Simulation summary

r2SCAN+D3(BJ) predicts that an atomically thin sheet of TiS2I2 in C2/m, #12 (layer count 2) has an energy of cleavage of 0.2 J/m².

PBEsol gives Sc substituting for Hf in BaB2HfO6 in R-3 (1 in 4) (remark: doubtful: the moment doesn't fit the electron count, so bands are partly filled on this k-mesh) a net spin magnetic moment per cell of 0.851 μB and a highest spin magnetic moment among all atomic sites of 0.062 μB.

DD-r2SCANH predicts that a tin-on-magnesium substitution (Sn_{Mg}) in MgGeO3 ilmenite (1 of 8 replaced) has a calculated E_LUMO − E_HOMO of 4.065 eV.

PBEsol+DMFT gives the (100) surface of Fe-Ir compound FeIr8 in I4/mmm, #139 (thickness t = 8.1 Å) a largest lasting magnetic moment of any d shell in the paramagnetic regime of 1.534 μB, a max. d-shell μ_inst of 2.312 μB and a ratio of the quasiparticle effective mass to the band mass of 1.520.

HSE06+D3(BJ) gives a neutral missing scandium atom (V_{Sc}) (site 3 of 3) in ScSbSeTe2 in P1, #1 (30 atoms per supercell) (remark: doubtful: the cell, or its vacuum, may be too small for this result) a calculated largest E_g near the Fermi energy of 0.741 eV.

r2SCAN gives the (110) surface of ScZr5Zn4 in P4/mmm (4.6 Å film) an average nearest-neighbour interatomic distance of 2.826 Å, an extent of the slab's atomic coordinates along the surface normal of 2.614 Å and a minimum interatomic distance of 2.768 Å.

r2SCAN gives a neutral missing copper atom (V_{Cu}) (site 1 of 2) in Ti2RhPtCu2Al2 in P-4m2, #115 (pure-element reservoirs, 32-atom supercell) an energy of formation of 0.4 eV.

r2SCAN gives a hafnium-on-tantalum substitution (Hf_{Ta}) in Ti-Ta-Mo-Ru compound TiTaMoRu in F-43m, #216 (1 of 8 replaced) a unit cell dimension a of 6.300 Å, an average of the 8 shortest interatomic distances from the doping site of 2.759 Å and a ΔV/V (per-atom volumes) of 0.525 %.

PET-OMat-S (machine-learned potential) gives a ruthenium-on-cobalt substitution (Ru_{Co}) (site 1 of 4) in cobalt silicide Co4Si5 in P21/m, #11 (1 of 16 replaced) (remark: doubtful: it relaxed to a cell whose proportions differ from the given one's by over 8%) a substitutional energy of 0.4 eV.

r2SCAN+D3(BJ) predicts that Fr2Zn2Te3 in C2/m has a heat of formation of -0.8 eV/atom.

r2SCAN predicts that the Hf-Zr-Mo compound HfZrMo in I4mm, #107 has a cell volume per atom of 20 Å³/atom.

PBEsol gives a neutral missing silver atom (V_{Ag}) in AgGaGeSe4 in I-4, #82 (pure-element reservoirs, 56-atom supercell) an energy of formation of 1.1 eV.

DD-RSH-CAM gives a neutral missing rubidium atom (V_{Rb}) in rubidium calcium magnesium antimonide Rb2CaMgSb2 in P-4m2, #115 (24 atoms per supercell) (remark: doubtful: the k-mesh, or the interpolation on it, may be too coarse) a calculated largest E_g near the Fermi energy of 1.740 eV.

PET-OMAD-S (machine-learned potential) gives the (110) surface of W-Mo compound W4Mo3 in C2/m, #12 (thickness t = 13.0 Å) a specific surface energy of 3.6 J/m².

PET-OMAD-S (machine-learned potential) gives a neutral hafnium-on-ruthenium antisite defect (Hf_{Ru}) (next to 6 Hf, 6 Ru and 2 Ta) in Hf-Ta-Ru compound Hf5TaRu6 in Immm, #71 (pure-element reservoirs, 24-atom supercell) an energy of formation of 2.7 eV.

PBEsol predicts that the (100) surface of MgPt5Al2 in I4/mmm (8.0 Å film) has a work function Φ of 4.7 eV.

PET-OMat-S (machine-learned potential) gives ordered Mg0.5Zn0.5Se in I-42d, #122 a heat of formation of -1.0 eV/atom.

LDA gives the (001) surface of Sr-Ga compound Sr2Ga3 in Cmcm, #63 (thickness t = 4.3 Å) a work function Φ of 2.4 eV.

HISS predicts that Ti4Fe2Ir4Pd2Zn3Ga in Fmm2, #42 has a near-Fermi-level density of states (DOS, window half-width ≈ 0.4 eV) of 0.181 states/eV per atom.

rVV10 gives a neutral helium interstitial defect (He_{i}) in Al2CO in I-42d, #122 (pure-element reservoirs, 32-atom supercell) (remark: doubtful: it includes the strain energy of another functional's geometry) an energy of formation of 2.4 eV.

r2SCAN gives the (110) BaSiF6 surface in Fm-3m, #225 (thickness t = 15.1 Å) a specific surface energy of 0.5 J/m².

PBEsol gives the (110) La2AsTe surface in P4/mmm, #123 (thickness t = 9.4 Å) a specific surface energy of 0.5 J/m².

r2SCAN predicts that the (100) surface of Nb-V-Pt compound Nb6VPt in I4/mmm, #139 (thickness t = 9.1 Å) has a specific surface energy of 2.3 J/m².

HSE06 predicts that the (100) surface of Au-Ag compound Au2Ag in Pnma, #62 (thickness t = 5.8 Å) has a calculated E_gap of 0.0 eV.